Calculated properties

Within PBEsol on r²SCAN+rVV10 geometries, paired Gd_Hf and V_O at the 180° DW on (100) in o-Hf0.5Zr0.5O2 (Pca2_1) (with the tetragonal pattern reversed and the polar layers in register, cations ordered in planes that alternate along c, charge +1, defect at (0, 0, 0) and (0.25, -0.25, 0.25) of the non-polar parent's cell, 3-fold O site, one defect per 51 Å² of wall, wall moving with oxygen crossing the cation plane) (remark: not checked against measurements) is found to have a domain-wall motion barrier without the defect, for the same wall area of 0.116 eV.
The band of the Si-O stretch of OH bonded to Si (mixed with the bend of OH bonded to Si; motion of the slab's own bonds; the highest in wavenumber of 3 such; one mode per cell) at the reacting site before the step O-H* + O-SiMe2(NMe2)* → (O)2SiMe2* + HNMe2 (earlier: SiMe2(NMe2)2 binds at O-H and loses NMe2 as HNMe2) on amorphous SiO2 with 4.1 OH/nm² (1.5 nm² cell) was studied in rev-vdW-DF2 (remark: not checked against measurements; one small patch, and a learned potential made the glass), where its absolute IR intensity A per cell (E-field perpendicular to the surface) equals 0.4 km/mol.
SiH2I2 adsorbed on Si-terminated TaSi2(10-12) precovered with 7.9 CH3 per nm² (1.53 nm² cell) was studied in r²SCAN+rVV10//rev-vdW-DF2 (remark: the same calculation in rev-vdW-DF2 missed its lab check on clean surfaces; the surface itself rearranges; an adsorbed state may be short-lived; it may split as it lands; the layer has a lower arrangement that the search missed), where its adsorbate binding energy (negative = attractive) equals -0.51 eV.
Within DFT-HSE06, Sn on Hf's site next to W on Hf's site in monoclinic HfO2 (P21/c) (charge +1, spin 1/2, about C1 symmetry, nucleus: Hf with 7 O at 2.03 to 2.23 Å, 3.43 Å from the atom with the most spin) (remark: hardly checked against measurements for such a metal; the isotropic part lacks core polarization) is found to have a ¹⁷⁷Hf A-tensor eigenvalue of smallest magnitude of 24.7 MHz, a principal component of A(¹⁷⁷Hf) with the second-largest magnitude of 25.4 MHz and a ¹⁷⁷Hf A-tensor eigenvalue of largest magnitude of 28.0 MHz.
ZrN (100) surface, bare before adsorption, with 14.3 × 10¹⁴ H atoms/cm² adsorbed (0.84 nm² cell) was studied in rev-vdW-DF2//r²SCAN+rVV10 (remark: a rebuilt layer, which a real surface needn't reach), where its vacuum level relative to the Fermi level equals 4.00 eV and its change in work function from the unmodified surface equals 1.28 eV.
Ti-site vanadium in anatase TiO2 (I4_1/amd) (net spin 1 μB at charge 0 and 2 μB at charge -1) was studied in DFT-r2SCAN (remark: such energies were too low in their lab check), where its vertical absorption energy for exciting an electron from the defect at charge -1 to the conduction band equals 0.73 eV.
Within DFT-r2SCAN, a Ga–Y defect pair (GaHf–YZr) in ordered Hf0.5Zr0.5O2 (Pc) (polar orthorhombic phase, Hf and Zr in alternate (001) planes, charge 0) is found to have a Bader effective charge of an individual O atom at a distance of 3.1 Å from the defect center of -1.30 e, a Bader effective charge of an individual O atom at a distance of 3.2 Å from the defect center of -1.31 e, a Bader effective charge of an individual O atom at a distance of 3.4 Å from the defect center of -1.34 e, a 2-atom average of the O net atomic charge (Bader) at 3.6 Å from the defect center of -1.33 e, a Bader effective charge of an individual O atom at a distance of 4.0 Å from the defect center of -1.35 e and a Bader effective charge of an individual Zr atom at a distance of 4.6 Å from the defect center of 2.68 e.
A C atom (bonded to 3 H and N; one of 2 alike) of gaseous ethyldimethylamine (NEtMe2) (isolated molecule) was studied in all-electron r²SCAN ΔSCF on r²SCAN+rVV10 geometries, where its carbon 1s core-electron binding energy shift (ΔCEBE) from C bonded to 4 H in gaseous CH4 equals 0.31 eV.
Within r²SCAN+rVV10, a free-standing (110) film of 10 cation layers cut from rock salt (Fm-3m) AlN (2×2 cell, with 2 H2O taken up on each face per 46 Å² cell) (remark: not checked against measurements) is found to have a Δd_1,2/d_bulk (cation layers counted from the surface, average of both surfaces) of -7.8 %, a Δd_2,3/d_bulk (cation layers counted from the surface, average of both surfaces) of 4.9 %, a Δd_3,4/d_bulk (cation layers counted from the surface, average of both surfaces) of -1.9 %, a Δd_4,5/d_bulk (cation layers counted from the surface, average of both surfaces) of 1.0 % and a Δd_5,6/d_bulk (cation layers counted from the surface, average of both surfaces) of -0.8 %.
An As–P defect pair (AsN–PN) in wurtzite GaN (P6_3mc) (in its lowest form at each charge) was studied in DFT-HSE06 (remark: not checked against measurements), where its E(+2/+1) - E_VBM equals 1.00 eV, its pressure coefficient of the (+2/+1) charge transition level with respect to the valence band edge equals 6 meV/GPa and its ∂(E_CBM − ε(+2/+1))/∂P equals 32 meV/GPa.
Within ωB97X-D3(BJ), the product complex of the gas-phase reaction Hf(N(CH3)2)4 + C6H5OH → Hf(OC6H5)(N(CH3)2)3 + HN(CH3)2 (singlet; second reactant: a molecular model of a phenolic hydroxyl; surface modeled: an oxidised carbon mask, or a resist) is found to have an interatomic distance R(Hf-N) for the bond cleaved during the reaction of 2.49 Å, a hafnium-nitrogen bond order from Mayer analysis for the bond that the reaction breaks of 0.29, an interatomic distance R(H-O) for the bond cleaved during the reaction of 2.78 Å, a hydrogen-oxygen bond order from Mayer analysis for the bond that the reaction breaks of 0.00, a r_Hf–O (bond formed during the reaction) of 2.02 Å and a Mayer bond order (MBO) of the Hf–O bond created during the reaction of 0.87.
An O atom (bonded to 1 In and 3 Zn; 3.72 Å from the defect) at interstitial H (charge +1; as a hydroxyl; nearest metals Zn at 2.4 Å, Ga at 2.4 Å, In at 2.4 Å, In at 2.5 Å and Zn at 2.6 Å) in amorphous phase of In-Ga-Zn-O with 5:1:3 cation stoichiometry was studied in DFT-r2SCAN (remark: not checked against measurements; a learned potential made the glass; without the cell's charged background, about 0.2 eV higher per unit of positive charge; with the core hole its sign may differ), where its initial-state O 1s binding energy relative to the average for oxygen in the defect-free film equals 0.29 eV and its ΔEB(O 1s, initial state) with respect to the same site in the defect-free cell equals 0.32 eV.
Within DFT-HSE06, an Ag–Si defect pair (AgZn–SiZn) in wurtzite ZnO (charge +2, spin 1/2, about C1 symmetry, nucleus: O with 3 Zn at 1.93 to 2.02 Å and 1 Ag at 2.09 Å, 2.09 Å from the atom with the most spin) is found to have a ¹⁷O HFC principal value Aii (lowest in magnitude) of 3.52 MHz, a ¹⁷O A-tensor eigenvalue of intermediate magnitude of 3.94 MHz, a largest-magnitude principal value of the ¹⁷O hyperfine tensor of -56.9 MHz and a core-polarization contribution to the ¹⁷O isotropic hyperfine coupling constant of 17.1 MHz.
Within rev-vdW-DF2, the band of the wag of NH2 bonded to Si (mixed with the bend of NH bonded to Hf and Si; motion of the slab's own bonds; the lower in wavenumber of 2 such; one mode per cell) at the reacting site after the step N-H* + HfCl4 → N-HfCl3* + HCl on β-Si3N4(10-10) covered with NH2 (4.5 nm⁻²) and NH (4.5 nm⁻²) (1.3 nm² cell) (remark: such values missed their lab check in r2SCAN+rVV10; the product may have lower forms) is found to have an ω_harm of 724 cm^-1.
Within ωB97M-V//ωB97X-D3(BJ), the exit-channel complex of the gas-phase WH(O)F3 + SiH4 → WH2(O)F2 + SiH3F ligand exchange (singlet) (remark: not checked against measurements) is found to have a ΔH(298 K) relative to separated reactants of -37.0 kJ mol⁻¹.
A Cl–F defect pair (ClO–FO) in alpha-Al2O3 (charge -1, spin 1/2, about C1 symmetry, nucleus: O with 4 Al at 1.79 to 2.02 Å, 2.67 Å from the atom with the most spin) was studied in DFT-HSE06 (remark: this charge is never the stable one), where its atomic p spin population ρp (PAW sphere) equals 0.049 electrons.
Within ωB97M-V//ωB97X-D3(BJ), the gas-phase protolysis HfCl4 + (CH3)3CNH2 → Hf((CH3)3CNH)Cl3 + HCl (remark: this method missed its lab check on activation energies; the saddle lies below the separated products) is found to have an enthalpy barrier at 298 K with respect to the free reactants on the singlet potential energy surface of 51.2 kJ mol⁻¹.
An O atom (bonded to 4 In; 3.68 Å from the defect) at an O vacancy (charge +2; the missing O was bonded to 3 In; nearest metals In at 2.1 Å, In at 2.2 Å, In at 2.4 Å, In at 2.8 Å and In at 3.3 Å) in In2O3 in the amorphous phase was studied in DFT-r2SCAN (remark: such values missed their lab check; a learned potential made the glass), where its ¹⁷O quadrupolar coupling constant C_Q equals 1.25 MHz and its asymmetry parameter of the nuclear quadrupole interaction equals 0.56.
Within rev-vdW-DF2, AlH2Br* dissociation to AlHBr* + H* on the (110) face of Al-terminated D0₂₃ (ZrAl3-type) ZrAl3 is found to have a transition-state Al–H bond length for the bond being broken of 3.01 Å, a ν_imag of the transition state (magnitude, slab frozen) of 275 cm^-1, a Bader charge on the adsorbate in the transition state (net) of -1.39 e and a zero-point energy contribution to the forward activation barrier of -0.06 eV.
Within DFT-HSE06, monoclinic HfO2 of space group P21/c doped with Al at a 3.12% cation-site fraction and H at a 1.56% anion-site fraction (stress-free, one quasi-random Hf31AlO63H cell) (remark: not checked against measurements) is found to have a mean electronic dielectric constant of 4.23.
Within a mean-field microkinetic model on optB88-vdW//rev-vdW-DF2 (worse than guessing on published processes), thermal ALD of TiSi2 on Si/Ti-terminated C54-TiSi2(131) (axes a < b < c) from TiI4, then SiH2I2 (doses: 10 Pa for 2 s then 100 Pa for 10 s, with 5 s purges) (remark: this model missed its lab check; some by-products' volatility is assumed; saturation is unsure, as dense layers rebuild the surface) is found to have an ALD window lower temperature limit, 50–400 °C scan of 350 °C and a maximum deposition temperature within the ALD window, scanned from 50 to 400 °C of 400 °C.
Within HSE06 on r²SCAN geometries, an O atom (bonded to 1 Ga and 2 Zn at 1.83 to 1.94 Å) in amorphous Ga-Zn oxide (Ga:Zn = 5:1) (defect-free, quenched sample 5) (remark: such values missed their lab check; a learned potential made the glass) is found to have a ¹⁷O quadrupolar coupling constant C_Q of 4.71 MHz.
Vacancy-mediated migration of Au in ZrC (Fm-3m) (on C's site, paired with a vacancy of C) was studied in PBEsol on r²SCAN geometries (remark: not checked against measurements), where its impurity–vacancy binding energy (positive if attractive) equals 0.16 eV.
Within DFT-r2SCAN, a Zn atom (bonded to 4 O at 1.88 to 2.13 Å) in amorphous phase of In-Ga-Zn-O with 2:3:1 cation stoichiometry (defect-free, quenched sample 4) (remark: such values missed their lab check; a learned potential made the glass; the sign means little, as η is near 1) is found to have a QCC C_Q for Zn-67 of 21.6 MHz and an asymmetry parameter of the nuclear quadrupole interaction of 0.96.